Within DFT-r2SCAN, Gd-155 Moessbauer spectrometry of Gd2Nb3Ge4 in Pnma, No. 62 is found to have a Gd isomer shift relative to the SmPd3 source of 0.49 mm/s, an electric quadrupole interaction parameter eQV_zz for gadolinium of -2.09 mm/s, a principal EFG component V_zz at the Gd site of -4.76 ×10²¹ V/m² and an EFG asymmetry parameter η at the Gd site of 0.77. Li3BiI6 in C2, No. 5 was studied in DFT-HSE06, where its theoretical electronic band gap equals 3.29 eV. Sc4Ni2In5 in P2/m was studied in DFT-r2SCAN, where its reflectance (λ = 450 nm) equals 48 %, its reflectance (λ = 550 nm) equals 51 %, its reflectance (λ = 633 nm) equals 55 % and its reflectance (λ = 650 nm) equals 56 %. Bi2GeSe4 in R3m was studied in DFT-HSE06, where its theoretical electronic band gap equals 0.46 eV. Mg2In2Sn in C2/c was studied in DFT-r2SCAN, where its DOS at the Fermi level equals 0.37 per eV per atom. Within DFT-r2SCAN, RuPdAl2 in P4/mmm, No. 123 is found to have a L* of 76, a CIELAB a* (+ red, − green) of 4, a b* coordinate in CIELAB colour space of 7 and a C* value in CIELAB color space of 8. Y4In2O in I4/mmm, No. 139 was studied in DFT-r2SCAN, where its reflectance (λ = 450 nm) equals 44 %, its reflectance (λ = 550 nm) equals 44 %, its reflectance (λ = 633 nm) equals 51 % and its reflectance (λ = 650 nm) equals 50 %. Ca2Mg2As3 in C2/m, No. 12 was studied in DFT-r2SCAN, where its conduction-band density-of-states effective mass equals 0.80 m_e, its CB effective density of states at 300 K equals 1.8e+19 per cm³, its energy separation to the next conduction band equals 0.75 eV, its effective hole mass equals 0.52 m_e, its hole DOS mass m_dh equals 0.94 m_e and its valence band effective density of states N_v at 300 K equals 2.3e+19 per cm³. Within r²SCAN+rVV10, GdI in R-3m, No. 166 is found to have a D(E_F) with spin-orbit interaction of 0.19 per eV per atom. Ca2Co5Si4 in Fmmm was studied in DFT-r2SCAN, where its NN Co–Si separation equals 2.19 Å and its NN Ca–Si separation equals 3.08 Å. Within r²SCAN+rVV10, Rb3Sr2NpSe6 in C2/m, No. 12 is found to have an elastic stiffness constant C46 of 8.1 GPa. K2Ru(SO4)2·6H2O in P21/c was studied in DFT-HSE06, where its theoretical direct band gap equals 4.15 eV and its theoretical SOC-corrected band gap equals 4.08 eV. NiV2O6 in P-31m, No. 162 was studied in r²SCAN+U, where its E_form equals -2.02 eV atom⁻¹. Within r²SCAN+rVV10, FeVTe4 in Pmn21 is found to have a ⟨q_Bader⟩(Fe) of 0.44 e, a ⟨q_Bader⟩(V) of 1.12 e and a ⟨q_Bader⟩(Te) of -0.39 e. Within r²SCAN with spin–orbit coupling, K3CaZn2F9 in P-3m1, No. 164 is found to have a valence-band spin-splitting energy of 0.00 meV, a coefficient α of the SOC-induced valence-band spin splitting of 0.00 eV Å, a spin-splitting energy ΔE (CB) of 0.00 meV and a linear spin-splitting coefficient of the conduction band of 0.00 eV Å. Within DFT-r2SCAN, Cu7Ag in Pmmm, No. 47 is found to have a bulk modulus of 151 GPa. LiIn2NpCl6 in C2/m, No. 12 was studied in DFT-HSE06, where its theoretical electronic band gap equals 2.89 eV. Rb2KPuO5 in Immm, No. 71 was studied in r²SCAN+U, where its principal EFG component V_zz at the Rb site equals -8.22 ×10²¹ V/m², its EFG asymmetry parameter η at the Rb site equals 0.01, its size of the Rb NMR quadrupolar coupling C_Q equals 26.5 MHz, its highest Rb NQR frequency equals 13.3 MHz, its principal EFG component V_zz at the K site equals 3.00 ×10²¹ V/m² and its EFG asymmetry parameter η at the K site equals 0.06. Ca2Zn2Al in Immm, No. 71 was studied in DFT-r2SCAN, where its small-sphere absorption in water over the 400–700 nm range equals 22 μm²/μm³ and its small-sphere absorption in water over the 700–1350 nm range equals 4.6 μm²/μm³. SrGaAlSe4 in P4/nbm was studied in DFT-HSE06, where its theoretical direct band gap equals 3.08 eV and its theoretical SOC-corrected band gap equals 2.72 eV. BaSr2MgO in P4/mmm was studied in r²SCAN+rVV10, where its E_form equals -1.17 eV atom⁻¹. Within DFT-r2SCAN, La5RuIn2 in Pbam, No. 55 is found to have a NN La–Ru separation of 2.70 Å and a NN La–In separation of 3.31 Å. Within DFT-r2SCAN, Sc2HfIr3 in Cmmm, No. 65 is found to have a width of the photon-energy range with hyperbolic dispersion of 0.00 eV and an average imaginary part of the interband relative permittivity (800–2500 nm) of 29. Within r²SCAN+rVV10, NiGePoO in P4/nmm, No. 129 is found to have a μ_0M_s of 0.039 T and a spin polarization at the Fermi level of 17 %.